Simulation summary

At the PET-MAD-S 1.6 (machine-learned potential) level, a sheet of Zr3PtSe8 (remark: doubtful: the cell and its end members may not have kept one structure) shows a mixing enthalpy ΔH_mix with respect to PtSe2 and ZrSe2 in the same 2D structure of 101.7 meV atom⁻¹.